Simulation summary

* Ni2B (space group P63/mmc, no. 194), in the unit cell of Pt2B: HSE06 density of states within about 0.2 eV of the Fermi energy 0.307 states/eV per atom
* Pt2S3Te (space group P3m1), +3% biaxial strain in the (0001) plane, other dimensions held: rVV10 density of states within about 0.2 eV of the Fermi energy 0.251 states/eV per atom, E(ε) − E(0) 23.68 meV atom⁻¹, average in-plane stress (tensile positive) 5.724 GPa
* HfZrSe2Te2 (space group C2/m, no. 12), -0.8% equibiaxial strain in (100): r2SCAN+rVV10 density of states within about 0.2 eV of the Fermi energy 0.107 states/eV per atom, E(ε) − E(0) 1.303 meV atom⁻¹, average in-plane stress (tensile positive) -0.882 GPa
* L12 ZrRh3, +2.4% equibiaxial strain in (111): HSE03 density of states within about 0.2 eV of the Fermi energy 0.642 states/eV per atom, ⟨vF⟩ 5.631 10⁵ m/s, E(ε) − E(0) 24.17 meV atom⁻¹, average in-plane stress (tensile positive) 10.21 GPa
* NiTe (space group R-3m): r2SCAN+rVV10 density of states within about 0.2 eV of the Fermi energy 0.514 states/eV per atom, ⟨vF⟩ 6.355 10⁵ m/s
* SrPdAs (space group P63/mmc, no. 194): PBEsol density of states within about 0.2 eV of the Fermi energy 0.709 states/eV per atom
* SrCuZn (space group P4/nmm, no. 129): r2SCAN density of states within about 0.2 eV of the Fermi energy 0.573 states/eV per atom, Drude plasma energy ħω_p averaged over directions 4.646 eV, Drude ħω_p (ab-plane component) 5.330 eV, ħω_p,c 2.820 eV, ρ × λ (directional average) 14.78 10⁻¹⁶ Ω m², product of resistivity and electron mean free path in the ab plane 11.53 10⁻¹⁶ Ω m²
* Ti3Co2Cu (space group P4/mmm, no. 123), -3% equibiaxial strain in (001): rMS-RPBEl density of states within about 0.2 eV of the Fermi energy 0.829 states/eV per atom, spin polarization near the Fermi level 24.16 %, highest spin magnetic moment among all atomic sites 1.179 Bohr magnetons
* Ta3Cr (space group P4/mmm, no. 123), -2% equibiaxial strain in (100): PBEsol density of states within about 0.2 eV of the Fermi energy 1.148 states/eV per atom, ⟨vF⟩ 4.765 10⁵ m/s, E(ε) − E(0) 10.91 meV atom⁻¹, average in-plane stress (tensile positive) -5.691 GPa
* Nb2Os (space group P-3m1): HSE06 density of states within about 0.2 eV of the Fermi energy 0.291 states/eV per atom
* Ge2SiC (space group P-4m2, no. 115), under uniaxial strain of +1.5% in the [110] direction: r2SCAN density of states within about 0.2 eV of the Fermi energy 0.039 states/eV per atom, E(ε) − E(0) 1.826 meV atom⁻¹, uniaxial stress (+ tensile, − compressive) 2.448 GPa
* Ba3Ca (space group Pm-3m, no. 221): LDA density of states within about 0.2 eV of the Fermi energy 1.942 states/eV per atom, ⟨vF⟩ 2.426 10⁵ m/s
* Rh2ZnIn (space group P4/mmm, no. 123), under biaxial strain of +2% in the (110) plane, other dimensions fixed: SCAN density of states within about 0.2 eV of the Fermi energy 0.326 states/eV per atom, ⟨vF⟩ 6.290 10⁵ m/s
* HgGeSb2 (space group R-3m, no. 166): LAK density of states within about 0.2 eV of the Fermi energy 0.585 states/eV per atom, ⟨vF⟩ 8.557 10⁵ m/s
* WRu2Li (space group Fm-3m, no. 225), in the unit cell of WRu2Zn: r2SCAN density of states within about 0.2 eV of the Fermi energy 0.716 states/eV per atom, ⟨vF⟩ 4.172 10⁵ m/s, Drude plasma energy ħω_p averaged over directions 5.090 eV, ρ × λ (directional average) 8.915 10⁻¹⁶ Ω m²
* HfZrMn4 (space group F-43m), -0.5% uniaxial strain along [110]: AM05 density of states within about 0.2 eV of the Fermi energy 1.095 states/eV per atom, spin polarization near the Fermi level 36.52 %, highest spin magnetic moment among all atomic sites 0.812 Bohr magnetons